DFT results

[RPBE//r2SCAN+rVV10] α-cristobalite SiO2(101) surface with 4.9 single silanol groups/nm², reaction O-H* + AlH3(NMe3) → O-AlH2(NMe3)* + H2 (first ligand exchange), in-plane supercell area of 1.63 nm² (remark: r2SCAN+rVV10 missed its lab check on barriers): activation barrier (largest rise from a minimum to a saddle) = 0.65 eV, transition-state energy (relative to the separated reactants) = 0.56 eV, reverse barrier (largest rise from a minimum to a saddle) = 1.76 eV
[HSE06-D3(BJ)//r2SCAN+rVV10] β-Si3N4(0001) with 6.0 × 10¹⁴ Si-H and 6.0 × 10¹⁴ NH cm⁻², etch step (*N)2(*NH)SiH + HF(g) + NH3(g) → (*N)2(*NH)SiF + H2(g) + NH3(g) (HF replacing H, with NH3 as the proton's relay), simulation cell of 1.50 nm² (remark: r2SCAN+rVV10 missed its lab check on barriers; a higher saddle may lie on the way; the saddle covers only part of the step): activation barrier (from the adsorbed state) = 1.52 eV, transition-state energy (relative to the separated reactants) = 0.41 eV, reverse barrier (from the adsorbed products) = 2.21 eV
[RPBE//r2SCAN+rVV10] bare Ge(100), with buckled dimers (p(2×2)), reaction N2H4 → NHNH2* + H* (dissociative adsorption), 1.28 nm² cell (remark: r2SCAN+rVV10 missed its lab check on barriers): activation barrier (from the adsorbed state) = 1.25 eV, transition-state energy (relative to the separated reactants) = 0.62 eV, reverse barrier = 0.78 eV